{"formula": "dissociative (e,2e) reaction of gas-phase SnF₃(OH) leading to neutral SnF₂(OH) and the F⁺ ion", "xc": "CCSD(T)//ωB97X-D3(BJ)", "remark": "not checked against measurements", "thermochemical onset at 0 K [eV]": 22.08}